First-principles data

| formula | case | theory | remark | core-level B 1s binding energy (from the vacuum level of the adsorbate-free surface, calibrated to one measured line) [eV] |
|---|---|---|---|---|
| α-quartz SiO2(0001) with 9.7 geminal silanols per nm² | B atom (bonded to 3 H, and to O of the surface) of intact adsorbed BH3, coverage 0.70 per nm² | r²SCAN ΔSCF on r²SCAN+rVV10 geometries | its lab check passed, but had no case like this | 194.67 |